Simulation summary

rhombohedral Al3CuTi2 in R-3m | HSE06 hybrid DFT | formation energy: -0.43 eV/atom
Na2AcLuS4 in P2/m | HSE06 hybrid DFT | formation energy: -1.98 eV/atom
SnSeS4 in P2/m | rVV10 | lowest optical phonon at the zone centre (negative if imaginary): -47.96 cm⁻¹
Sr2CaRuO6 in I4/m | PBEsol+DMFT | largest lasting moment of a d shell in the paramagnet: 1.416 μB | largest instantaneous moment of a d shell: 2.087 μB